DFT results

AgZn3InS5 in P1, no. 1, holes by HSE06 + spin-orbit coupling -> Seebeck coefficient at room temperature and a carrier concentration of 1e+18 cm⁻³ 532 μV/K, Seebeck coefficient at room temperature and a carrier concentration of 1e+19 cm⁻³ 337 μV/K, Seebeck coefficient at room temperature and a carrier concentration of 1e+20 cm⁻³ 168 μV/K, Seebeck coefficient at room temperature and a carrier concentration of 1e+21 cm⁻³ 66 μV/K
ZnCo2Se4 in Fd-3m, no. 227, electron carriers by r2SCAN + spin-orbit coupling (remark: The undoped crystal's own electrons and holes change the coefficient by 10 μV/K or more up to 10¹⁸ per cm³ at 300 K, up to 10¹⁹ at 600 K and up to 10²⁰ at 900 K, and the second set's often at heavier doping and lower temperature too. Those values hang on the gap, and on giving electrons and holes the same relaxation time. r2SCAN usually makes a gap too narrow. HSE06 gives these bands a gap of 0.91 eV) -> Seebeck coefficient at room temperature and a carrier concentration of 1e+18 cm⁻³ -594 μV/K, Seebeck coefficient at room temperature and a carrier concentration of 1e+19 cm⁻³ -412 μV/K, Seebeck coefficient at room temperature and a carrier concentration of 1e+20 cm⁻³ -227 μV/K, Seebeck coefficient at room temperature and a carrier concentration of 1e+21 cm⁻³ -89 μV/K
Cu2ZnSiTeSe3 in Cm, no. 8, holes by HSE06 + spin-orbit coupling -> Seebeck coefficient at room temperature and a carrier concentration of 1e+18 cm⁻³ 429 μV/K, Seebeck coefficient at room temperature and a carrier concentration of 1e+19 cm⁻³ 241 μV/K, Seebeck coefficient at room temperature and a carrier concentration of 1e+20 cm⁻³ 104 μV/K, Seebeck coefficient at room temperature and a carrier concentration of 1e+21 cm⁻³ 65 μV/K
monoclinic ZrO2 in P21/c, electrons by HSE06 + spin-orbit coupling -> Seebeck coefficient at room temperature and a carrier concentration of 1e+18 cm⁻³ -603 μV/K, Seebeck coefficient at room temperature and a carrier concentration of 1e+19 cm⁻³ -405 μV/K, Seebeck coefficient at room temperature and a carrier concentration of 1e+20 cm⁻³ -214 μV/K, Seebeck coefficient at room temperature and a carrier concentration of 1e+21 cm⁻³ -69 μV/K
Tl2Sr(SeO4)2 in R-3m, electrons by r2SCAN + spin-orbit coupling -> Seebeck coefficient at room temperature and a carrier concentration of 1e+18 cm⁻³ -486 μV/K, Seebeck coefficient at room temperature and a carrier concentration of 1e+19 cm⁻³ -291 μV/K, Seebeck coefficient at room temperature and a carrier concentration of 1e+20 cm⁻³ -117 μV/K, Seebeck coefficient at room temperature and a carrier concentration of 1e+21 cm⁻³ -44 μV/K
silver vanadium phosphorus oxide (Ag2VO2(PO4)) in C2/m, no. 12, electron carriers by HSE06 + spin-orbit coupling -> Seebeck coefficient at room temperature and a carrier concentration of 1e+18 cm⁻³ -758 μV/K, Seebeck coefficient at room temperature and a carrier concentration of 1e+19 cm⁻³ -560 μV/K, Seebeck coefficient at room temperature and a carrier concentration of 1e+20 cm⁻³ -360 μV/K, Seebeck coefficient at room temperature and a carrier concentration of 1e+21 cm⁻³ -155 μV/K
Ca2LaAgSe4 in P2/m, no. 10, electron carriers by HSE06 + spin-orbit coupling -> Seebeck coefficient at room temperature and a carrier concentration of 1e+18 cm⁻³ -477 μV/K, Seebeck coefficient at room temperature and a carrier concentration of 1e+19 cm⁻³ -282 μV/K, Seebeck coefficient at room temperature and a carrier concentration of 1e+20 cm⁻³ -115 μV/K, Seebeck coefficient at room temperature and a carrier concentration of 1e+21 cm⁻³ -16 μV/K
cubic hafnium pyrophosphate in Pa-3, no. 205, holes by r2SCAN + spin-orbit coupling (remark: The holes are so heavy that they may hop rather than move in bands, which the calculation assumes) -> Seebeck coefficient at room temperature and a carrier concentration of 1e+18 cm⁻³ 781 μV/K, Seebeck coefficient at room temperature and a carrier concentration of 1e+19 cm⁻³ 583 μV/K, Seebeck coefficient at room temperature and a carrier concentration of 1e+20 cm⁻³ 384 μV/K, Seebeck coefficient at room temperature and a carrier concentration of 1e+21 cm⁻³ 182 μV/K
BaHfV2O8 in P-3m1, no. 164, holes by r2SCAN + spin-orbit coupling -> Seebeck coefficient at room temperature and a carrier concentration of 1e+18 cm⁻³ 639 μV/K, Seebeck coefficient at room temperature and a carrier concentration of 1e+19 cm⁻³ 441 μV/K, Seebeck coefficient at room temperature and a carrier concentration of 1e+20 cm⁻³ 244 μV/K, Seebeck coefficient at room temperature and a carrier concentration of 1e+21 cm⁻³ 88 μV/K
Pb2(C2O4)Cl2 in C2/m, no. 12, electron carriers by r2SCAN + spin-orbit coupling -> Seebeck coefficient at room temperature and a carrier concentration of 1e+18 cm⁻³ -688 μV/K, Seebeck coefficient at room temperature and a carrier concentration of 1e+19 cm⁻³ -490 μV/K, Seebeck coefficient at room temperature and a carrier concentration of 1e+20 cm⁻³ -295 μV/K, Seebeck coefficient at room temperature and a carrier concentration of 1e+21 cm⁻³ -118 μV/K
NaAlO2 in Pna21, holes by r2SCAN + spin-orbit coupling -> Seebeck coefficient at room temperature and a carrier concentration of 1e+18 cm⁻³ 769 μV/K, Seebeck coefficient at room temperature and a carrier concentration of 1e+19 cm⁻³ 571 μV/K, Seebeck coefficient at room temperature and a carrier concentration of 1e+20 cm⁻³ 374 μV/K, Seebeck coefficient at room temperature and a carrier concentration of 1e+21 cm⁻³ 184 μV/K
SrBi2Ta2O9 in Cmc21, holes by HSE06 + spin-orbit coupling -> Seebeck coefficient at room temperature and a carrier concentration of 1e+18 cm⁻³ 728 μV/K, Seebeck coefficient at room temperature and a carrier concentration of 1e+19 cm⁻³ 530 μV/K, Seebeck coefficient at room temperature and a carrier concentration of 1e+20 cm⁻³ 337 μV/K, Seebeck coefficient at room temperature and a carrier concentration of 1e+21 cm⁻³ 162 μV/K